According to r2SCAN+rVV10 with HSE06 band edges, a vertical Sb2Te2Se/Bi2Te3 heterostructure of monolayers (remark: this method failed a lab check: barrier for holes) has a valence band offset Ev(Bi2Te3) − Ev(Sb2Te2Se) of -0.461 eV.
According to r2SCAN+rVV10, an Ag(111)/RbO(011) junction (remark: this method failed a lab check: work of separation) has a work of interfacial separation of 0.450 J/m².
According to r2SCAN meta-GGA, ordered Cd0.125Zn0.875Se (space group F-43m) has a mean atomic volume of 23.5 Å³ per atom.
According to r2SCAN+rVV10 with HSE06 band edges, a film of CaS(100) on Ca3WO6(001) has a valence band offset Ev(CaS) − Ev(Ca3WO6) of 2.04 eV and a conduction band offset Ec(CaS) − Ec(Ca3WO6) of 0.814 eV.
At the r2SCAN+rVV10 with HSE06 band edges level, a film of Si2N2O(110) on ferroelectric orthorhombic ZrO2(110), lattice match 3 shows a valence band offset Ev(Si2N2O) − Ev(ZrO2) of 0.913 eV and a conduction band offset Ec(Si2N2O) − Ec(ZrO2) of 2.06 eV.
According to r2SCAN+rVV10 with HSE06 band edges, a film of GaAs(110) on Bi2O2Se(103) has a valence band offset Ev(GaAs) − Ev(Bi2O2Se) of 1.06 eV and a conduction band offset Ec(GaAs) − Ec(Bi2O2Se) of 1.42 eV.
According to r2SCAN with HSE06 band edges, the Ga2AsSb(001)–TiN interface (remark: this method failed a lab check: a barrier's change between two contacts on one III–V crystal; this method failed a lab check: a barrier's change between two nitrides or other such compounds on Si or Ge) has a Schottky barrier height for electrons of 0.393 eV and a Schottky barrier height for holes of 0.0182 eV.
According to r2SCAN+rVV10, an YCuO2(10-10)/SrH2(100) junction has a work of interfacial separation of 1.17 J/m², a smallest cross-interface atomic separation of 1.91 Å and an interface dipole (ID) of -0.236 eV.
At the r2SCAN+rVV10 level, a HoTl(100)/CuAl2(211) junction shows a work of interfacial separation of 2.90 J/m², a smallest cross-interface atomic separation of 2.75 Å and a work function of HoTl minus that of CuAl2 of -0.764 eV.
At the r2SCAN+rVV10 level, a Sb(0001)/SrPd5(10-10) junction shows a work of interfacial separation of 2.45 J/m², a smallest cross-interface atomic separation of 2.47 Å and a work function of Sb minus that of SrPd5 of -1.10 eV.
According to r2SCAN+rVV10 with HSE06 band edges, a film of NaScO2(0001) on WSe2(0001) has a valence band offset Ev(NaScO2) − Ev(WSe2) of 0.138 eV and a conduction band offset Ec(NaScO2) − Ec(WSe2) of 4.51 eV.
According to r2SCAN+rVV10, a cubic BN(110)/SnS2(0001) junction has a work of interfacial separation of 0.280 J/m², a smallest cross-interface atomic separation of 3.29 Å and an interface dipole (ID) of -0.0366 eV.